DFT results

Compound  Symmetry  Theory  Remark  Result
Cu2CdGeO4  P2/m  r2SCAN with independent particles and HSE06's gap, at 589 nm  -  birefringence at 589 nm (if below the direct band gap) 0.265; sub-direct-gap refractive index n(589 nm) 2.28
CaMg2P2  P-3m1, trigonal  r2SCAN with independent particles and G0W0's gap, at 589 nm  -  birefringence at 589 nm (if below the direct band gap) 0.060; sub-direct-gap refractive index n(589 nm) 2.72
LiLuO4Ti  Pnma, orthorhombic  an independent-particle absorption spectrum (r2SCAN, shifted to HSE06's gap)  -  birefringence at 589 nm (if below the direct band gap) 0.129; sub-direct-gap refractive index n(589 nm) 2.15; theoretical blueshift of the optical absorption onset from the electronic band gap 0.21 eV; Δn(589 nm) 0.129; index of refraction n for 589 nm light 2.15
InLaLiN4Nb  I-4, tetragonal  r2SCAN with independent particles and HSE06's gap, at 589 nm  -  birefringence at 589 nm (if below the direct band gap) 0.169; sub-direct-gap refractive index n(589 nm) 2.71
F10Si3  P2_1, monoclinic  r2SCAN with independent particles and HSE06's gap, at 589 nm  -  birefringence at 589 nm (if below the direct band gap) 0.025; sub-direct-gap refractive index n(589 nm) 1.30
BaIn2O4  P2_1/c, monoclinic  r2SCAN+rVV10 with independent particles and HSE06's gap, at 589 nm  -  birefringence at 589 nm (if below the direct band gap) 0.016; sub-direct-gap refractive index n(589 nm) 2.07
FeCrO3  R3c  r2SCAN+U with independent particles and r2SCAN+U's gap, at 589 nm  -  birefringence at 589 nm (if below the direct band gap) 0.039; sub-direct-gap refractive index n(589 nm) 2.78
Cl4Mg2S2Sn  P-3m1, trigonal  r2SCAN+rVV10 with independent particles and HSE06's gap, at 589 nm  -  birefringence at 589 nm (if below the direct band gap) 0.132; sub-direct-gap refractive index n(589 nm) 2.12
ordered MgTe0.5Se0.5  P3m1, trigonal  r2SCAN+rVV10 with independent particles and HSE06's gap, at 589 nm  -  birefringence at 589 nm (if below the direct band gap) 0.039; sub-direct-gap refractive index n(589 nm) 2.31
DyFS  P4/nmm, tetragonal  r2SCAN+rVV10 with independent particles and HSE06's gap, at 589 nm  4f levels left out  birefringence at 589 nm (if below the direct band gap) 0.246; sub-direct-gap refractive index n(589 nm) 2.43
schafarzikite-type O4Sb2Zn  -  r2SCAN with independent particles and HSE06's gap, at 589 nm  -  birefringence at 589 nm (if below the direct band gap) 0.069; sub-direct-gap refractive index n(589 nm) 2.15
LaMgZnNbN4  P31  r2SCAN with independent particles and HSE06's gap, at 589 nm  -  birefringence at 589 nm (if below the direct band gap) 0.005; sub-direct-gap refractive index n(589 nm) 2.64
F42Si13  Pm, monoclinic  r2SCAN with independent particles and HSE06's gap, at 589 nm  -  birefringence at 589 nm (if below the direct band gap) 0.212; sub-direct-gap refractive index n(589 nm) 1.37
rock-salt CsH  -  r2SCAN with independent particles and HSE06's gap, at 589 nm  -  birefringence at 589 nm (if below the direct band gap) 0.000; sub-direct-gap refractive index n(589 nm) 1.74
BrF3HSiY  Pm, monoclinic  r2SCAN with independent particles and HSE06's gap, at 589 nm  -  birefringence at 589 nm (if below the direct band gap) 0.291; sub-direct-gap refractive index n(589 nm) 1.80
AlMoO4  C2/m, monoclinic  r2SCAN with independent particles and G0W0's gap, at 589 nm  -  birefringence at 589 nm (if below the direct band gap) 0.569; sub-direct-gap refractive index n(589 nm) 2.57
Cl4SSeSnZn2  Pmm2, orthorhombic  r2SCAN+rVV10 with independent particles and HSE06's gap, at 589 nm  -  birefringence at 589 nm (if below the direct band gap) 0.030; sub-direct-gap refractive index n(589 nm) 2.13
Mg6NbO8  Cmmm, orthorhombic  r2SCAN with independent particles and G0W0's gap, at 589 nm  -  birefringence at 589 nm (if below the direct band gap) 0.275; sub-direct-gap refractive index n(589 nm) 1.90
NbO6TaTl2  R3, rhombohedral  r2SCAN with independent particles and HSE06's gap, at 589 nm  -  birefringence at 589 nm (if below the direct band gap) 0.034; sub-direct-gap refractive index n(589 nm) 2.04
BaNa2S4  I4/mcm, tetragonal  r2SCAN+rVV10 with independent particles and HSE06's gap, at 589 nm  -  birefringence at 589 nm (if below the direct band gap) 0.219; sub-direct-gap refractive index n(589 nm) 2.13
Br9MgRb3Ti  P-31m, trigonal  r2SCAN with independent particles and HSE06's gap, at 589 nm  -  birefringence at 589 nm (if below the direct band gap) 0.014; sub-direct-gap refractive index n(589 nm) 2.02
Ba4O12SnTeZr2  R3, rhombohedral  r2SCAN with independent particles and HSE06's gap, at 589 nm  -  birefringence at 589 nm (if below the direct band gap) 0.045; sub-direct-gap refractive index n(589 nm) 2.24
α-Hg2MoO4  -  r2SCAN with independent particles and HSE06's gap, at 589 nm  -  birefringence at 589 nm (if below the direct band gap) 0.637; sub-direct-gap refractive index n(589 nm) 2.67
GaO  P4_2/m, tetragonal  r2SCAN with independent particles and HSE06's gap, at 589 nm  -  birefringence at 589 nm (if below the direct band gap) 0.015; sub-direct-gap refractive index n(589 nm) 1.95
InO4SiY  Pnma, orthorhombic  r2SCAN with independent particles and HSE06's gap, at 589 nm  -  birefringence at 589 nm (if below the direct band gap) 0.946; sub-direct-gap refractive index n(589 nm) 2.52
Be4H21Si11  P-1, triclinic  r2SCAN with independent particles and HSE06's gap, at 589 nm  -  birefringence at 589 nm (if below the direct band gap) 0.529; sub-direct-gap refractive index n(589 nm) 2.08
BaMg2P2  P-3m1  r2SCAN with independent particles and G0W0's gap, at 589 nm  -  birefringence at 589 nm (if below the direct band gap) 0.061; sub-direct-gap refractive index n(589 nm) 2.85
Pb4La2O7  P-1  r2SCAN with independent particles and HSE06's gap, at 589 nm  -  birefringence at 589 nm (if below the direct band gap) 0.103; sub-direct-gap refractive index n(589 nm) 2.24
GaSe  Pnnm, orthorhombic  r2SCAN with independent particles and HSE06's gap, at 589 nm  -  birefringence at 589 nm (if below the direct band gap) 1.272; sub-direct-gap refractive index n(589 nm) 3.88